{"compound": "La2Pt3As", "space_group": "Fmmm", "system": "P substituting for As, 1 in 6", "method": "SevenNet-0 (machine-learned potential)", "energy of substitution [eV]": -0.36}
{"compound": "Ag7Pd2", "space_group": "P-31m, No. 162", "system": "Mg_Ag (next to 10 Ag and 2 Pd), 1-in-21 replacement", "method": "PBEsol", "energy of substitution [eV]": -0.81}
{"compound": "TaCo2", "space_group": "Fd-3m", "system": "Pd substituting for Ta, 1 in 8", "method": "PET-OMat-S (machine-learned potential)", "energy of substitution [eV]": 0.08}
{"compound": "enargite-type Cu3SbS4", "system": "Nb_Sb, 1-in-4 replacement", "method": "MACE-MPA-0 (machine-learned potential)", "energy of substitution [eV]": -2.47}
{"compound": "rhombohedral BiBaO3", "system": "Lu_Ba, 1-in-6 replacement", "method": "HSE06", "energy of substitution [eV]": -1.30}
{"compound": "Al2In3PSb4", "space_group": "Cm, No. 8", "system": "Ga_In (site 2 of 3), 1-in-9 replacement", "method": "r2SCAN", "energy of substitution [eV]": -0.01}
{"compound": "Al2Ga4P3Sb3", "space_group": "Cm, No. 8", "system": "Ge_Al (next to 2 P and 2 Sb), 1-in-6 replacement", "method": "r2SCAN", "energy of substitution [eV]": 1.71}
{"compound": "Ga3Fe2Mn", "space_group": "Cmmm, No. 65", "system": "Co_Fe, 1-in-12 replacement", "method": "HSE06", "energy of substitution [eV]": -0.20}
{"compound": "Pt3TaCa2Si4", "space_group": "C222, No. 21", "system": "Au_Pt (4-fold site), 1-in-9 replacement", "method": "HSE06", "energy of substitution [eV]": 1.26}
{"compound": "Be2SeTe", "space_group": "I-42d", "system": "I substituting for Se, 1 in 16", "method": "SevenNet-l3i5 (machine-learned potential)", "energy of substitution [eV]": 0.80}
{"compound": "VAlO4", "space_group": "C2/m, No. 12", "system": "Ge_V, 1-in-6 replacement", "method": "HSE06", "remark": "doubtful: it includes the strain energy of another functional's geometry", "energy of substitution [eV]": 4.96}
{"compound": "Y5Sn3", "space_group": "P63/mcm", "system": "Sb substituting for Sn, 1 in 12", "method": "BEEF-vdW", "remark": "doubtful: it includes the strain energy of another functional's geometry", "energy of substitution [eV]": -0.59}
{"compound": "VLuO4", "space_group": "C2/c, No. 15", "system": "Ru_Lu, 1-in-4 replacement", "method": "r2SCAN", "energy of substitution [eV]": 9.69}
{"compound": "InBa3Se4Br", "space_group": "Fmmm, No. 69", "system": "S_Br, 1-in-4 replacement", "method": "MACE-MPA-0+D3(BJ) (machine-learned potential)", "energy of substitution [eV]": 1.45}
{"compound": "Zn2SiF8", "space_group": "C2/m, No. 12", "system": "O_F (2-fold site), 1-in-24 replacement", "method": "TM", "remark": "doubtful: it includes the strain energy of another functional's geometry", "energy of substitution [eV]": 3.24}
{"compound": "MoWTi2Se8", "space_group": "Imm2, No. 44", "system": "Cl_Se (site 3 of 4), 1-in-16 replacement", "method": "r2SCAN", "remark": "doubtful: it includes the strain energy of another functional's geometry", "energy of substitution [eV]": -0.98}